Computed values

According to HSE06, selenium replacing oxygen (site 4 of 4) in La₂O₄Zn (P-1, No. 2) (1-in-16 replacement) has an average distance from the dopant site to its nearest neighbor of 2.268 Å and a relative change in mean atomic volume of 3.265 %.

At the r2SCAN level, germanium replacing oxygen (site 2 of 3) in Ba₂LaO₆Ru (P-1, No. 2) (1-in-18 replacement) (remark: not the ground state) shows an average distance from the dopant site to its nearest neighbor of 1.807 Å and a relative change in mean atomic volume of 2.731 %.

According to r2SCAN, chlorine replacing fluorine in F₆PbRb₂Zn (Fm-3m, No. 225) (1-in-24 replacement) has an average distance from the dopant site to its nearest neighbor of 2.253 Å and a relative change in mean atomic volume of 2.928 %.

According to r2SCAN, bromine replacing oxygen (2-fold site) in strontium orthovanadate (R-3m, No. 166) (1-in-16 replacement) (remark: doubtful: the cell's symmetry or starting geometry may have kept it from a lower structure) has an average distance from the dopant site to its nearest neighbor of 2.341 Å.

At the HSE06 level, Au substituting for V in MgVO3 (Cmcm) (16.7% Au) shows an average distance from the dopant site to its nearest neighbor of 1.971 Å and a relative change in mean atomic volume of -1.723 %.

At the HSE06 level, selenium replacing chlorine in Cl₆LaRb₃ (R-3, No. 148) (1-in-18 replacement) shows an average distance from the dopant site to its nearest neighbor of 3.042 Å and a relative change in mean atomic volume of -0.158 %.

At the r2SCAN level, indium replacing silver in orthorhombic AgCNS (Pnnm, No. 58) (1-in-8 replacement) shows an average distance from the dopant site to its nearest neighbor of 2.544 Å and a relative change in mean atomic volume of -0.710 %.

At the r2SCAN level, silicon replacing boron (site 2 of 4) in AlB₄Ga₃N₈ (P3m1, No. 156) (25% Si substitution) (remark: doubtful: the run may have ended in a false, metastable or unconverged electronic or spin state) shows an average distance from the dopant site to its nearest neighbor of 1.720 Å.